Simulation summary

compound	system	functional	remark	result
methylated amorphous SiO2 with 2.8 Si-CH3/nm² and 1.4 OH/nm² (model of SiOCH)	reaction O-[C3H9Si]* + MoO2Cl2 → O-MoOCl2(O[C3H9Si])* at a full inhibitor layer of (dimethylamino)trimethylsilane (bound by SiMe3(NMe2) + H* → SiC3H9* + C2H7N; 0.7 per nm²), 1.45 nm² cell	optB88-vdW//r²SCAN+rVV10	not checked against measurements; one patch of a glass that a learned potential made; the slab may have a lower form	transition-state energy (relative to the separated reactants) 0.87 eV; activation barrier (from the adsorbed state) 1.50 eV; reaction energy (from the separated reactants to the adsorbed products) -0.70 eV
W(110) (clean surface)	reaction HfCp(NMe2)3 → Hf(C5H5)(NMe2)2* + NMe2* (HfCp(NMe2)3 = (cyclopentadienyl)tris(dimethylamido)hafnium) at a full inhibitor layer of butyl(dimethylamino)dimethylsilane (bound by SiMe2(nBu)(NMe2) → SiC8H20N* + ½ H2; 2.0 per nm²), less one molecule per cell,, 1.48 nm² cell	rev-vdW-DF2//r²SCAN+rVV10	not checked against measurements; from a constrained structure, not a true saddle; the top may be a constrained point on the way into the layer	transition-state energy (relative to the separated reactants) 0.08 eV; activation barrier (from the adsorbed state) 0.90 eV; shift of the transition-state energy by the inhibitor (inhibited less uninhibited surface, each at its best site) 2.46 eV
amorphous HfO2 with 6.7 OH per nm²	reaction O-H* + HfCp2Cl2 → O-Hf(C5H5)Cl2* + CpH (HfCp2Cl2 = dichlorobis(cyclopentadienyl)hafnium) at a full inhibitor layer of aniline (bound by aniline + OH* → C6H6N* + H2O; 4.2 per nm²), 1.19 nm² cell	ωB97M-V//r²SCAN+rVV10	not checked against measurements; from a constrained structure, not a true saddle; one patch of a glass that a learned potential made	transition-state energy (relative to the separated reactants) 4.72 eV; activation barrier (from the adsorbed state) 5.58 eV; shift of the transition-state energy by the inhibitor (inhibited less uninhibited surface, each at its best site) 5.38 eV
NH2/NH-terminated amorphous Si3N4 (4.3 NH2/nm², 4.3 NH/nm²)	reaction [C4H11O3Si]* + Ru(tmm)(CO)3 → [C4H11O3Si]Ru(tmm)(CO)2* + CO (Ru(tmm)(CO)3 = tricarbonyl(trimethylenemethane)ruthenium) at a full inhibitor layer of butyltrihydroxysilane (bound by Si(nBu)(OH)3 + NH2* → SiC4H11O3* + NH3; 3.4 per nm²), 1.16 nm² cell	r²SCAN+rVV10	not checked against measurements; its edge-sharing tetrahedra may be unusually reactive; one patch of a glass that a learned potential made; the slab has a lower form	transition-state energy (relative to the separated reactants) 1.55 eV; activation barrier (from the adsorbed state) 2.09 eV; reaction energy (from the separated reactants to the adsorbed products) 1.24 eV; reaction energy (from the separated reactants to the separated products) 1.35 eV
bare C54-TiSi2(001)	reaction Hf(NMe2)4 → C8H23HfN4* + H* (by C-H scission; Hf(NMe2)4 = tetrakis(dimethylamido)hafnium) at a full inhibitor layer of butanethiol (bound by BuSH → C4H9S* + H*; 5.1 per nm²), 1.57 nm² cell	optB88-vdW//r²SCAN+rVV10	not checked against measurements; a higher saddle may lie on the way; an unconfirmed saddle; the slab has a lower form	transition-state energy (relative to the separated reactants) 2.53 eV; activation barrier (from the adsorbed state) 3.31 eV; shift of the transition-state energy by the inhibitor (inhibited less uninhibited surface, each at its best site) 4.83 eV
bare Mo(110)	reaction [C5H14NSi]* + SiH2(NEt2)2 → NEt2* + [C5H14NSi]SiH2(NEt2)* (SiH2(NEt2)2 = bis(diethylamino)silane) at a full inhibitor layer of (dimethylamino)trimethylsilane (bound by SiMe3(NMe2) → SiC5H14N* + ½ H2; 2.0 per nm²), 1.54 nm² cell	r²SCAN+rVV10	not checked against measurements; from a constrained structure, not a true saddle	transition-state energy (relative to the separated reactants) 2.68 eV; activation barrier (from the adsorbed state) 3.28 eV
Ru(0001) (clean surface)	reaction Ru(tmm)(CO)3 → Ru(tmm)(CO)2* + CO* (Ru(tmm)(CO)3 = tricarbonyl(trimethylenemethane)ruthenium) at a full inhibitor layer of iodoethane (bound by EtI → C2H4* + I* + ½ H2; 2.5 per nm²), less one molecule per cell,, 1.57 nm² cell	rev-vdW-DF2//r²SCAN+rVV10	not checked against measurements; from a constrained structure, not a true saddle; the inhibitors move aside, over an unknown barrier	transition-state energy (relative to the separated reactants) -2.53 eV; activation barrier (from the adsorbed state) 0.37 eV; shift of the transition-state energy by the inhibitor (inhibited less uninhibited surface, each at its best site) 0.81 eV
bare TiN(100)	reaction Ru(tmm)(CO)3 → Ru(tmm)(CO)2* + CO* (Ru(tmm)(CO)3 = tricarbonyl(trimethylenemethane)ruthenium) at a full inhibitor layer of butylphosphonic acid (bound by BuPO3H2 → PC4H10O3* + ½ H2; 5.6 per nm²), 1.78 nm² cell	rev-vdW-DF2//r²SCAN+rVV10	not checked against measurements; a surface atom is drawn up, over an unknown barrier; from a constrained structure, not a true saddle; its electronic state is in doubt	transition-state energy (relative to the separated reactants) 10.63 eV; activation barrier (from the adsorbed state) 10.94 eV; shift of the transition-state energy by the inhibitor (inhibited less uninhibited surface, each at its best site) 10.93 eV
bare Cu(111)	reaction Ru(tmm)(CO)3 → Ru(tmm)(CO)2* + CO* (Ru(tmm)(CO)3 = tricarbonyl(trimethylenemethane)ruthenium) at a full inhibitor layer of hexanethiol (bound by HexSH → C6H13S* + ½ H2; 6.1 per nm²), 1.48 nm² cell	optB88-vdW//r²SCAN+rVV10	not checked against measurements; a surface atom is drawn up, over an unknown barrier; from a constrained structure, not a true saddle	transition-state energy (relative to the separated reactants) 8.21 eV; activation barrier (from the adsorbed state) 8.58 eV; shift of the transition-state energy by the inhibitor (inhibited less uninhibited surface, each at its best site) 8.25 eV
amorphous TiO2 with 4.1 OH per nm²	reaction O-H* + Ru(EtCp)2 → O-Ru(EtCp)* + EtCpH (Ru(EtCp)2 = bis(ethylcyclopentadienyl)ruthenium) at a full inhibitor layer of aniline (bound by aniline + OH* → C6H6N* + H2O; 2.7 per nm²), 1.46 nm² cell	HSE06-D3(BJ)//r²SCAN+rVV10	not checked against measurements; one patch of a glass that a learned potential made	transition-state energy (relative to the separated reactants) 1.67 eV; activation barrier (from the adsorbed state) 2.90 eV; shift of the transition-state energy by the inhibitor (inhibited less uninhibited surface, each at its best site) 1.33 eV; reaction energy (from the separated reactants to the adsorbed products) 0.50 eV; reaction energy (from the separated reactants to the separated products) 1.65 eV
amorphous Al2O3 with 7.2 OH/nm²	reaction O-H* + hexyne → O-(hexyne·H)* (hexyne = 3-hexyne), 1.11 nm² cell	HSE06-D3(BJ)//r²SCAN+rVV10	r2SCAN+rVV10 missed its lab check on barriers; a lower path may exist; one patch of a glass that a learned potential made; the slab has a lower form	transition-state energy (relative to the separated reactants) 1.06 eV
amorphous MgAl2O4	reaction Al-O + H2O → Al-OH + H-O of one molecule with one Al-O bond, at one 1.84 Å bond picked for a low transition state, with the attacked Al bonded to 5 O, and the leaving O to 2 Al and 1 Mg at angles of 94° and 141° to the bond	r²SCAN on r²SCAN+rVV10 geometries	barely checked against measurements; a learned potential made the glass; other bonds change too; probably about 0.2 eV too low, to judge by coupled cluster on molecules; the search is unsure in glasses with a metal; leaves out any barrier to the bond's final parting	transition-state energy (relative to the free gas and the empty glass) 0.08 eV